Formula, Space group, Case, Theory, Remark, Result
chalcopyrite BeSnAs2, -, (2 1 1) face, r²SCAN, -, E_surf 0.88 J m-2
trigonal Ti8Al4CN3, No. 164, -, r2SCAN+rVV10, -, V/N 13.2 Å^3/atom
Cu2HgSnSe3S, Cm, -, HSE06, -, computed smallest valence-to-conduction band separation at the same k-point 0.47 eV; theoretical density 6.17 g/cm^3; energy relative to the most stable decomposition products 3 meV per atom
Rb2KAlF6, Fm-3m, -, r²SCAN, -, V/N 16.2 Å^3/atom
monoclinic GaAlTe3, No. 9, -, r²SCAN, -, "largest eigenvalue of κ_lat (r2SCAN, phonon BTE, T = 300 K) 4.95 W/mK; κ_L(isotopically pure)/κ_L(natural) − 1 (r2SCAN, 300 K) 1.93 %"
orthorhombic ordered Mg0.4Cd0.6Se, No. 36, -, HSE06, -, computed VBM–CBM gap 2.32 eV
NaLa(CO3)2, Pmc21, -, HSE06, -, computed smallest valence-to-conduction band separation at the same k-point 6.69 eV; computed band-gap energy (incl. SOC) 6.60 eV; theoretical density 3.88 g/cm^3; energy relative to the most stable decomposition products -18 meV per atom
tetragonal potassium perrhenate (KReO4), No. 88, -, r²SCAN, -, total magnetic moment per atom 0.00 μB/atom
tetragonal ZnBeTe2, No. 122, -, r²SCAN, -, electronic part of the relative permittivity at the r²SCAN level 7.38
cubic La3PbN, No. 221, -, "the bands' velocities (r2SCAN, with PBEsol's spin-orbit correction)", -, "ħω_p (r2SCAN, incl. any SOC correction) 3.99 eV"
Cu2Ga2SeS3, C2, -, phonons at Γ and the response to a field (r2SCAN), -, total (electronic + ionic) dielectric constant passed to AMSET 10.2; effective polar phonon energy 38 meV
orthorhombic SrCuScS3, No. 63, -, HSE06, -, total magnetic moment per atom 0.00 μB/atom
tetragonal TiSn4O10, No. 136, temperature: 300, r²SCAN, -, "largest eigenvalue of κ_lat (r2SCAN, phonon BTE, T = 300 K) 21.64 W/mK; lattice contribution to the thermal conductivity at 300 K (directional average, single isotope per element, r2SCAN + BTE) 21.08 W/mK; four-phonon scattering fraction for heat-carrying modes at 300 K from the Boltzmann transport equation with r2SCAN 3.5 %; κ-weighted median phonon MFP (r2SCAN, BTE, 300 K) 73.3 nm; a-axis lattice thermal conductivity at 300 K (r2SCAN, phonon BTE) 19.35 W/mK; b-axis κ_l at T = 300 K obtained by solving the BTE with the r²SCAN functional 19.35 W/mK"
orthorhombic barium zinc fluoride (BaZnF4), No. 36, -, HSE06, -, computed smallest valence-to-conduction band separation at the same k-point 7.14 eV
KCuO, I4/mmm, -, r2SCAN+U+rVV10, -, E_form -1.14 eV atom⁻¹
orthorhombic calcium metatantalate, -, -, r²SCAN, -, E_form -3.29 eV atom⁻¹
orthorhombic SrCaTl, No. 62, -, PBEsol, -, bulk modulus B 26 GPa
monoclinic SrMgCoN2, No. 12, temperature: 600, r²SCAN, without scattering by spins, "largest eigenvalue of κ_lat (r2SCAN, phonon BTE, T = 600 K) 4.61 W/mK; lattice contribution to the thermal conductivity at 600 K (directional average, single isotope per element, r2SCAN + BTE) 3.79 W/mK; a-axis lattice thermal conductivity at 600 K (r2SCAN, phonon BTE) 3.23 W/mK; b-axis κ_l at T = 600 K obtained by solving the BTE with the r²SCAN functional 3.64 W/mK; κ_L along c at 600 K (r2SCAN-BTE) 3.46 W/mK"
orthorhombic HfTa5Mo6, No. 71, -, r2SCAN+rVV10, -, total magnetic moment per atom 0.00 μB/atom
monoclinic strontium selenate (SrSeO4), No. 14, -, r²SCAN, -, "largest eigenvalue of κ_lat (r2SCAN, phonon BTE, T = 300 K) 1.75 W/mK"
monoclinic In2Sn3S7, No. 11, -, HSE06, -, "n-type Fermi surface complexity factor N_v*K* from HSE06 3.6; m_e* (HSE06, lightest direction) 0.46 m_e; largest principal electron effective mass (HSE06) 1.10 m_e; smallest HSE06 direct gap between the first and second conduction bands near the band edge 0.00 eV; assured HSE06 conduction-band complexity factor 1.9; assured m*_DOS,e (HSE06) 0.80 m_e"
hexagonal La2Co2Br, No. 187, -, "r2SCAN, for the best-conducting or the mean polarisation", above a zero of ε1 at 0.78 eV that is too damped to count, energy ħω_pl of the lowest plasma resonance (highest-conductivity or mean polarisation) 10.16 eV
monoclinic Na2AuZn, No. 12, -, r²SCAN, -, total magnetic moment per atom 0.00 μB/atom
triclinic sodium orthostannate (Na4SnO4), No. 2, (0 1 1) face, r2SCAN+rVV10, -, E_surf 0.61 J m-2